Computed values

Task: estimate the rev-vdW-DF2 with HSE06 band edges result for a tantalum-on-cadmium substitution in zinc-blende cadmium monosulfide (with the pure elements as reservoirs) (remark: an unsure finite-size correction; not checked against measurements).
Answer: formation energy for EF in the middle of the band gap 0.40 eV and thermodynamically stable charge state at EF = E_VBM + Eg/2 3 e

Task: estimate the r²SCAN with HSE06 band edges result for interstitial Cu in ferroelectric LiNbO3 (space group R3c) (with the pure elements as reservoirs) (remark: a lower state may be missing; the guest may have taken a host atom's site; not checked against measurements).
Answer: formation energy for EF in the middle of the band gap 0.63 eV and thermodynamically stable charge state at EF = E_VBM + Eg/2 2 e

Task: estimate the rev-vdW-DF2 with HSE06 band edges result for a fluorine-on-oxygen substitution in ferroelectric orthorhombic hafnium(IV) oxide (on the 4a site with 3 Hf + 1 O neighbours at a mean 2.21 Å, with the pure elements as reservoirs) (remark: not checked against measurements).
Answer: formation energy for EF in the middle of the band gap -0.44 eV and thermodynamically stable charge state at EF = E_VBM + Eg/2 1 e

Task: estimate the DFT-HSE06 result for a tin-on-yttrium substitution in cubic yttrium sesquioxide (space group Ia-3) (on the 8a site with 6 O neighbours at a mean 2.28 Å, with the pure elements as reservoirs) (remark: a hybrid suits this metal reservoir poorly; not checked against measurements).
Answer: formation energy for EF in the middle of the band gap 5.45 eV, thermodynamically stable charge state at EF = E_VBM + Eg/2 1 e, E_form at the VBM (q = +1) 2.63 eV, E_form at the VBM (q = -1) 10.62 eV and E_form at the VBM (q = -3) 21.36 eV

Q: What does DFT-HSE06 give for a platinum interstitial defect in indium monoarsenide (InAs) (with the pure elements as reservoirs) (remark: a lower state may be missing; a hybrid suits this metal reservoir poorly; not checked against measurements)?
A: The formation energy for EF in the middle of the band gap is 1.16 eV, the thermodynamically stable charge state at EF = E_VBM + Eg/2 is 1 e, the E_form at the VBM (q = +1) is 0.95 eV and the E_form at the VBM (q = 0) is 1.21 eV.

Q: What does rev-vdW-DF2 with HSE06 band edges give for interstitial Zn in beta-Si3N4 (space group P63/m) (with the pure elements as reservoirs) (remark: a lower state may be missing; not checked against measurements)?
A: The formation energy for EF in the middle of the band gap is 3.52 eV and the thermodynamically stable charge state at EF = E_VBM + Eg/2 is 0.00 e.

Task: estimate the r²SCAN with HSE06 band edges result for a bromine-on-oxygen substitution in zircon-type ZrSiO4 (with the pure elements as reservoirs) (remark: not converged with the cell's size; not checked against measurements).
Answer: formation energy for EF in the middle of the band gap 6.54 eV and thermodynamically stable charge state at EF = E_VBM + Eg/2 1 e

Task: estimate the r²SCAN with HSE06 band edges result for a chromium-on-silicon substitution in zinc-blende Ge0.5Si0.5 (with the pure elements as reservoirs) (remark: not checked against measurements).
Answer: formation energy for EF in the middle of the band gap 1.94 eV and thermodynamically stable charge state at EF = E_VBM + Eg/2 0.00 e

Q: What does rev-vdW-DF2 with HSE06 band edges give for an indium-on-aluminum substitution in ordered Sc0.125Al0.875N (space group Cm) (an ordered alloy, on the 2a site with 4 N neighbours at a mean 1.91 Å, with the pure elements as reservoirs) (remark: not checked against measurements)?
A: The formation energy for EF in the middle of the band gap is 3.48 eV and the thermodynamically stable charge state at EF = E_VBM + Eg/2 is 0.00 e.

Q: What does DFT-HSE06 give for a tantalum-on-zirconium substitution in lead zirconate titanate 50/50 (Pb2ZrTiO6) (space group R3m) (with the pure elements as reservoirs) (remark: a hybrid suits this metal reservoir poorly; not checked against measurements)?
A: The formation energy for EF in the middle of the band gap is 0.72 eV, the thermodynamically stable charge state at EF = E_VBM + Eg/2 is 1 e and the E_form at the VBM (q = +1) is -1.24 eV.

Q: What does DFT-HSE06 give for a lithium interstitial defect in magnesium monoxide (MgO) (with the pure elements as reservoirs) (remark: a lower state may be missing; not checked against measurements)?
A: The formation energy for EF in the middle of the band gap is 1.96 eV, the thermodynamically stable charge state at EF = E_VBM + Eg/2 is 1 e and the E_form at the VBM (q = +1) is -1.31 eV.

Q: What does DFT-HSE06 give for a gallium-on-hafnium substitution in ordered Hf0.5Zr0.5O2 (space group P-1) (an ordered alloy, with the pure elements as reservoirs) (remark: a hybrid suits this metal reservoir poorly; not checked against measurements)?
A: The formation energy for EF in the middle of the band gap is 6.45 eV, the thermodynamically stable charge state at EF = E_VBM + Eg/2 is -1 e and the E_form at the VBM (q = -1) is 9.18 eV.